{"formula": "Mg_3 cluster on a 1T-PtSe2 monolayer", "case": "lowest flat-lying form", "xc": "r2SCAN+rVV10", "minimum Mg–Mg distance within the cluster [Å]": 3.35, "nearest-neighbour distance to surface Se [Å]": 2.65, "total Bader charge of the cluster [e]": 3.08, "sum of the Hirshfeld spin moments of the cluster atoms [Bohr magnetons]": 0.0, "adhesion energy relative to the free cluster frozen in its supported geometry (positive = bound) [eV]": 2.66}
{"formula": "4-atom Mg cluster on bare C54 TiSi2, (001) face", "case": "lowest flat-lying form", "xc": "r2SCAN+rVV10", "remark": "the thin slab distorts; the surface is metastable, as it has a lower form", "minimum Mg–Mg distance within the cluster [Å]": 2.93, "nearest-neighbour distance to surface Si [Å]": 2.64, "total Bader charge of the cluster [e]": 3.74, "sum of the Hirshfeld spin moments of the cluster atoms [Bohr magnetons]": 0.0, "adhesion energy relative to the free cluster frozen in its supported geometry (positive = bound) [eV]": 6.22}
{"formula": "Al(111)-supported Mg5 cluster", "case": "lowest heaped or upright form", "xc": "r2SCAN+rVV10", "minimum Mg–Mg distance within the cluster [Å]": 2.96, "nearest-neighbour distance to surface Al [Å]": 2.83, "sum of the Hirshfeld spin moments of the cluster atoms [Bohr magnetons]": 0.0, "adhesion energy relative to the free cluster frozen in its supported geometry (positive = bound) [eV]": 5.68}